crystal  system  method  remark  result
amorphous WO3 with 4.1 OH per nm² (a model of tungsten's native oxide), carrying the product of O-H* + Ru(acac)3 → O-Ru(acac)2* + Hacac  H2 adsorbed, 10 Pa gas pressure, 1.46 nm² cell  transition-state theory on HSE06-D3(BJ)//r2SCAN+rVV10  not checked against measurements; one patch of a glass that a learned potential made; the precursor's own reaction is doubtful  lg θeq for molecular adsorption at 250 °C, with no reactions considered -8.0
methylated amorphous SiO2 (a model of SiOCH), with 2.8 Si-CH3 and 1.4 OH per nm²  Si(NCO)4 adsorbed, 1.45 nm² cell, gas at 10 Pa  transition-state theory on r2SCAN+rVV10  not checked against measurements; one patch of a glass that a learned potential made; the slab may have a lower form  lg θeq for molecular adsorption at 250 °C, with no reactions considered -7.4
bare Ru(0001)  tris(acetylacetonato)ruthenium adsorbed on a full inhibitor layer of acetic acid (bound by AcOH → C2H3O2* + ½ H2; 7.6 per nm²), 1.57 nm² cell, gas at 10 Pa  transition-state theory on rev-vdW-DF2//r2SCAN+rVV10  not checked against measurements; with estimated vibrations  lg θeq for molecular adsorption at 250 °C, with no reactions considered -11.1
clean copper (111) surface  tricarbonyl(trimethylenemethane)ruthenium adsorbed on a full inhibitor layer of HCOOH (bound by HCOOH → CHO2* + ½ H2; 6.7 per nm²), 10 Pa gas pressure, 1.48 nm² cell  transition-state theory on optB88-vdW//r2SCAN+rVV10  not checked against measurements; with estimated vibrations  lg θeq for molecular adsorption at 250 °C, with no reactions considered -8.5
amorphous HfO2 with 6.7 OH per nm² on which Ru(chd)(CO)3 has adsorbed as Ru(chd)(CO)2* with release of CO  H2 adsorbed, 10 Pa gas pressure, 1.19 nm² cell  transition-state theory on ωB97M-V//r2SCAN+rVV10  not checked against measurements; one patch of a glass that a learned potential made  lg θeq for molecular adsorption at 250 °C, with no reactions considered -7.7
a-Si3N4 slab terminated by NH2 (4.3 nm⁻²) and NH (4.3 nm⁻²)  MoO2Cl2 adsorbed on a full inhibitor layer of octylphosphonic acid (bound by OctPO3H2 + NH2* → PC8H18O3* + NH3; 4.3 per nm²), 10 Pa gas pressure, 1.16 nm² cell  transition-state theory on rev-vdW-DF2//r2SCAN+rVV10  not checked against measurements; one patch of a glass that a learned potential made; the slab has a lower form; with estimated vibrations  lg θeq for molecular adsorption at 400 °C, with no reactions considered -11.2
bare TiN(100)  MoO2Cl2 adsorbed on a full inhibitor layer of methanethiol (bound by MeSH → CH3S* + ½ H2; 6.2 per nm²), 1.78 nm² cell, gas at 10 Pa  transition-state theory on r2SCAN+rVV10  not checked against measurements; it binds more strongly between the inhibitors; its electronic state is in doubt; rates may be too high at low temperature; with estimated vibrations  lg θeq for molecular adsorption at 400 °C, with no reactions considered -9.1
bare W(110)  bis(cyclopentadienyl)dihydridomolybdenum adsorbed on a full inhibitor layer of butanethiol (bound by BuSH → C4H9S* + ½ H2; 6.1 per nm²), 1.48 nm² cell, gas at 10 Pa  transition-state theory on optB88-vdW//r2SCAN+rVV10  not checked against measurements; with estimated vibrations  lg θeq for molecular adsorption at 250 °C, with no reactions considered -9.2
clean platinum (111) surface  tricarbonyl(trimethylenemethane)ruthenium adsorbed on a full inhibitor layer of 3-hexyne (bound by hexyne → C6H9* + ½ H2; 3.0 per nm²), less one molecule per cell,, 10 Pa gas pressure, 1.67 nm² cell  transition-state theory on rev-vdW-DF2//r2SCAN+rVV10  not checked against measurements; it binds more strongly between the inhibitors; rates may be too high at low temperature; with estimated vibrations  lg θeq for molecular adsorption at 250 °C, with no reactions considered -13.9
silicon (100)-(2×1) surface in which every dimer carries one OH group and one hydrogen atom (OH always on the same side of the row)  bis(cyclopentadienyl)ruthenium adsorbed, 10 Pa gas pressure, 1.18 nm² cell  transition-state theory on optB88-vdW//r2SCAN+rVV10  not checked against measurements  lg θeq for molecular adsorption at 250 °C, with no reactions considered -4.5
native oxide of molybdenum, modeled as amorphous MoO3 with 4.1 OH per nm²  MoCl5 adsorbed on a full inhibitor layer of pyridine (bound by pyridine → C5H4N* + H*; 2.0 per nm²), less one molecule per cell,, 10 Pa gas pressure, 1.46 nm² cell  transition-state theory on HSE06-D3(BJ)//r2SCAN+rVV10  not checked against measurements; its electronic state is in doubt; one patch of a glass that a learned potential made; with estimated vibrations  lg θeq for molecular adsorption at 400 °C, with no reactions considered -0.6
clean TiSi2(001) with the C54 structure  H2O adsorbed on a full inhibitor layer of butylphosphonic acid (bound by BuPO3H2 → PC4H10O3* + H*; 3.8 per nm²), 10 Pa gas pressure, 1.57 nm² cell  transition-state theory on r2SCAN+rVV10  this method missed its lab check on layers' densities and losses; includes a rearrangement of the surface; the slab has a lower form  lg θeq for molecular adsorption at 250 °C, with no reactions considered -4.2
hydroxylated monoclinic ZrO2(-111), with 4.5 bridging OH per nm², carrying the product of O-H* + Ru(EtCp)(NC4H4) → O-Ru(EtCp)* + pyrrole  H2 adsorbed, 1.33 nm² cell, gas at 10 Pa  transition-state theory on ωB97M-V//r2SCAN+rVV10  not checked against measurements; the precursor's own reaction is doubtful  lg θeq for molecular adsorption at 250 °C, with no reactions considered -7.8
Si0.5Ge0.5(100)-(2×1), with one H on each dimer atom  tricarbonyl(2,3-dimethylbutadiene)ruthenium adsorbed, 1.22 nm² cell, gas at 10 Pa  transition-state theory on HSE06-D3(BJ)//r2SCAN+rVV10  not checked against measurements; one random arrangement of the alloy  lg θeq for molecular adsorption at 250 °C, with no reactions considered -8.0
clean cobalt (0001) surface  tetrakis(dimethylamido)hafnium adsorbed on a full inhibitor layer of butylphosphonic acid (bound by BuPO3H2 → PC4H10O3* + ½ H2; 5.4 per nm²), less one molecule per cell,, 10 Pa gas pressure, 1.47 nm² cell  transition-state theory on rev-vdW-DF2//r2SCAN+rVV10  not checked against measurements; with estimated vibrations  lg θeq for molecular adsorption at 250 °C, with no reactions considered -10.2
H-passivated Ge(100)-2×1 with each dimer atom bonded to one H  B2H6 adsorbed, 10 Pa gas pressure, 1.28 nm² cell  transition-state theory on HSE06-D3(BJ)//r2SCAN+rVV10  not checked against measurements  lg θeq for molecular adsorption at 250 °C, with no reactions considered -8.1